First-principles data

With r²SCAN, we obtain for YGaSnSi (P4/mmm) (+2% biaxial strain in the (110) plane) a DOS within ~0.2 eV of E_F of 0.383 states/eV per atom, an E_strain of 6.861 meV atom⁻¹ and a ⟨σ_∥⟩ (tension positive) of 2.545 GPa.
With PET-OMAD-S (machine-learned potential), we obtain for ZnSnSeTe (Cc, no. 9) a heat of formation of -0.35 eV per atom.
Calculations on In2Ga2Al3As7 (R3m) with PET-OMat-S (machine-learned potential) (remark: without LO-TO splitting) yield an ω_max(Γ) of 358 cm^-1.
Calculations on TiRhCuSn (F-43m) with DFT-LDA yield a volume of 14.7 Å³ per atom.